[PET-MAD (a learned potential, grain ang: 20, relaxed ang: 14)] intergranular boundary parallel to (21-30) in Ru: grain boundary energy = 1.49 J m-2, excess volume per unit area = 0.225 Å
[PET-MAD (a learned potential)] Mo Σ3(111) GB (model 2): grain boundary energy = 2.15 J m-2, excess volume per unit area = 0.215 Å
[PET-MAD (a learned potential)] a Σ7 twist (111) grain boundary in Rh: grain boundary energy = 0.649 J m-2, excess volume per unit area = 0.114 Å
[PET-MAD (a learned potential)] a Σ17(530) grain boundary in Co: grain boundary energy = 1.40 J m-2, excess volume per unit area = 0.218 Å
[PET-MAD (a learned potential)] Ir Σ19(331) grain boundary: grain boundary energy = 1.31 J m-2, excess volume per unit area = 0.312 Å
[PET-MAD (a learned potential)] Cu Σ19(331) grain boundary: grain boundary energy = 0.912 J m-2, excess volume per unit area = 0.260 Å